DFT results

When BaZnAsF (space group P4/nmm) (-2.4% uniaxial strain along [100], other dimensions held) is calculated with r2SCAN, the mean distance to the nearest neighbour is 2.577 Å, the shortest distance from F to its first shell of neighbours is 2.609 Å and the longest distance from F to its first shell of neighbours is 2.625 Å.
We ran PBE on lutetium orthoaluminate (LuAlO₃) (space group I4/mcm) (lattice fixed to that of ScAlO₃) and found that its mean distance to the nearest neighbour is 1.921 Å and its mean distance from the Lu site to its 4 nearest neighbours is 2.237 Å.
We ran PBE on AlZn₂Ni₃ (space group P4/mmm) (+2.4% uniaxial deformation along [110], cell otherwise fixed) and found that its mean distance to the nearest neighbour is 2.498 Å, its shortest distance from Al to its first shell of neighbours is 2.473 Å and its longest distance from Al to its first shell of neighbours is 2.815 Å.
When AlGaInN₃ (space group P3m1) ((11-20) biaxial strain, ε_∥ = +1.5%, ε_⊥ = 0) is calculated with PBE, the mean distance to the nearest neighbour is 2.157 Å, the shortest distance from In to its first shell of neighbours is 2.315 Å and the longest distance from In to its first shell of neighbours is 2.329 Å.
We ran PBEsol on ilmenite-type manganese metastannate ((0001) biaxial strain, ε_∥ = +3%, ε_⊥ = 0) and found that its mean distance to the nearest neighbour is 2.107 Å, its shortest distance from Mn to its first shell of neighbours is 2.137 Å and its longest distance from Mn to its first shell of neighbours is 2.381 Å.
When Ti₂ZrHfO₈ (space group I-4) (lattice fixed to that of HfZrGe₂O₈) is calculated with PBE, the mean distance to the nearest neighbour is 1.890 Å and the mean distance from the Ti site to its 4 nearest neighbours is 1.844 Å.
We ran PBEsol on caesium silver antimony chloride double perovskite (under +3.6% shear between [110] and [001]) and found that its mean distance to the nearest neighbour is 2.849 Å, its shortest distance from Sb to its first shell of neighbours is 2.638 Å and its longest distance from Sb to its first shell of neighbours is 2.639 Å.
We ran r2SCAN on Cu₃Ba₂LuO₆ (space group P4/mmm) ((001) biaxial strain, ε_∥ = -2.4%, ε_⊥ = 0) and found that its mean distance to the nearest neighbour is 2.028 Å, its shortest distance from Ba to its first shell of neighbours is 2.693 Å and its longest distance from Ba to its first shell of neighbours is 2.912 Å.
We ran PBE on ZnGePAs (space group I2₁2₁2₁) (lattice fixed to that of ZnSnPAs) and found that its mean distance to the nearest neighbour is 2.498 Å and its mean distance from the Ge site to its 4 nearest neighbours is 2.510 Å.
We ran PBE on an ultrathin sheet of TiSeS and found that its mean distance to the nearest neighbour is 2.466 Å, its height between the outermost atoms is 3.165 Å, its lattice constant a is 6.008 Å, its lattice constant b is 10.41 Å and its mean distance from the Ti site to its 6 nearest neighbours is 2.497 Å.
When MoTaTi₂Se₈ (space group Pmm2) ((010) biaxial strain, ε_∥ = +2.4%, ε_⊥ = 0) is calculated with rev-vdW-DF2, the mean distance to the nearest neighbour is 2.589 Å, the shortest distance from Se to its first shell of neighbours is 2.586 Å and the longest distance from Se to its first shell of neighbours is 2.622 Å.
When a sheet of MgP2SnS6 is calculated with PBE, the mean distance to the nearest neighbour is 2.202 Å, the height between the outermost atoms is 3.385 Å, the lattice constant a is 6.405 Å and the mean distance from the Sn site to its 6 nearest neighbours is 2.950 Å.
When AlPd₂Si₂ (space group P-3m1) (lattice fixed to that of Co₂AlSi₂) is calculated with PBEsol, the mean distance to the nearest neighbour is 2.228 Å and the mean distance from the Pd site to its 11 nearest neighbours is 2.471 Å.
We ran PBEsol on Ag₅LaBa₂Se₆ (space group C2/m) (lattice fixed to that of Ba₂LaAg₅S₆) and found that its mean distance to the nearest neighbour is 2.640 Å and its mean distance from the Se site to its first shell of neighbours is 2.722 Å.
We ran PBEsol on HgCdSTe (space group P3m1) ((0001) biaxial strain, ε_∥ = -1.5%, ε_⊥ = 0) and found that its mean distance to the nearest neighbour is 2.582 Å, its shortest distance from S to its first shell of neighbours is 2.497 Å and its longest distance from S to its first shell of neighbours is 2.594 Å.
We ran PBE on WSnO₅ (space group Pmn2₁) (+2.4% uniaxial deformation along [001], cell otherwise fixed) and found that its mean distance to the nearest neighbour is 1.909 Å, its shortest distance from W to its first shell of neighbours is 1.796 Å and its longest distance from W to its first shell of neighbours is 2.126 Å.
When CuAu-ordered GaInSb₂ (space group P-4m2) (+2.4% uniaxial deformation along [100], cell otherwise fixed) is calculated with PBEsol, the mean distance to the nearest neighbour is 2.725 Å, the shortest distance from Sb to its first shell of neighbours is 2.688 Å and the longest distance from Sb to its first shell of neighbours is 2.827 Å.
We ran PBEsol on an ultrathin sheet of GaIn₃S₄ (under an in-plane biaxial strain of +0.5%) and found that its mean distance to the nearest neighbour is 2.451 Å, its height between the outermost atoms is 5.126 Å and its longest distance from Ga to its first shell of neighbours is 2.627 Å.
When antimony sesquioxide (Sb₂O₃) (space group P-42₁c) is calculated with PBEsol (remark: doubtful), the mean distance to the nearest neighbour is 2.023 Å, the lattice constant a is 7.506 Å and the mean distance from the Sb site to its 5 nearest neighbours is 2.239 Å.
When GaIn₂ScO₆ (space group R3) (-2.4% uniaxial deformation along [11-20], cell otherwise fixed) is calculated with LDA, the mean distance to the nearest neighbour is 1.993 Å, the shortest distance from In to its first shell of neighbours is 2.068 Å and the longest distance from In to its first shell of neighbours is 2.255 Å.
We ran PBE on BST 50/50 (BaSrTi₂O₆) (space group Amm2) (+1.5% uniaxial deformation along [001], cell otherwise fixed) and found that its mean distance to the nearest neighbour is 2.068 Å, its shortest distance from Sr to its first shell of neighbours is 2.665 Å and its longest distance from Sr to its first shell of neighbours is 3.124 Å.
When PtRhRu₂ (space group P3m1) (-3.6% uniaxial deformation along [1-100], cell otherwise fixed) is calculated with PBEsol, the mean distance to the nearest neighbour is 2.602 Å, the shortest distance from Ru to its first shell of neighbours is 2.569 Å and the longest distance from Ru to its first shell of neighbours is 2.722 Å.
When an ultrathin sheet of Hf₂N₂ClBr is calculated with PBE, the mean distance to the nearest neighbour is 2.365 Å, the height between the outermost atoms is 6.408 Å, the lattice constant a is 3.620 Å and the mean distance from the Hf site to its 4 nearest neighbours is 2.143 Å.
When an ultrathin sheet of NbSTe is calculated with PBE, the mean distance to the nearest neighbour is 2.593 Å, the height between the outermost atoms is 3.363 Å, the lattice constant a is 3.534 Å and the mean distance from the Nb site to its 6 nearest neighbours is 2.653 Å.